Computed values

Formula; Space group; System; Functional; Remark; Result
IrAlF6; R-3; -; r²SCAN+rVV10; -; calculated lowest direct band-gap energy E_dir 2.955 eV
La6In2Sb; P-62m; (10-10) surface, 22.6 Å film; v2-sregTM; -; electronic density of states near the Fermi level (within about 0.2 eV) 1.499 states/eV per atom
Bi₂Cl₂MgMnS₄; C2/m, No. 12; -; hybrid DFT (HSE06); not the ground state; maximum atom-resolved spin moment 4.549 μB
calcium titanate-type Al₂MgO₄; -; cobalt atom occupying an aluminum lattice site, sublattice concentration 1/20; r²SCAN+rVV10; -; ΔE_sub 5.65 eV
Ge₃Si₄Sn₅; P1, No. 1; neutral germanium-site vacancy (next to 1 Ge, 2 Si and 1 Sn), 24-atom cell, μi = μi(pure element); AM05; doubtful: it includes the strain energy of another functional's geometry; formation energy E_f 1.29 eV
Ba2Si; Pnma; (001) surface, 14.9 Å film; optB88-vdW; doubtful: it includes the strain energy of another functional's geometry; γ_surf 0.51 J/m2
Sr4Al6O12S; I-43m; Ge substituting for Al, 1 in 12; MACE-MPA-0+D3(BJ) (machine-learned potential); -; ΔE_sub 4.20 eV
AuIr₂La₃Mg₃; P-62m, No. 189; (10-10) surface plane, 13.1 Å thin film; r²SCAN+SOC; -; E_vac − EF 2.33 eV
luzonite (AsCu₃S₄); -; phosphorus atom occupying an arsenic lattice site, sublattice concentration 1/4; DFT (r2SCAN); -; "unit-cell edge length a 5.244 Å; c 10.41 Å; average nearest-neighbor distance at the 4-coordinate dopant site 2.105 Å; relative change in volume per atom -1.280 %"
NiCu2Al2; Cm; (010) surface, 5.3 Å film; optB86b-vdW; -; E_vac − EF 4.54 eV
Co₈Ni₂Pt; C2/m, No. 12; -; hybrid DFT (HSE06); doubtful: the run may have ended in a false, metastable or unconverged electronic or spin state; "electronic density of states near the Fermi level (within about 0.4 eV) 0.358 states/eV per atom; DOS spin polarization near EF -43.14 %; maximum atom-resolved spin moment 2.235 μB"
InV₂; I4/mmm, No. 139; -; HISS; -; "electronic density of states near the Fermi level (within about 0.4 eV) 0.422 states/eV per atom; Voigt–Reuss–Hill shear modulus 101.3 GPa; VRH-averaged elastic modulus E 250.3 GPa; c11 276.3 GPa; c12 135.1 GPa; c13 97.39 GPa"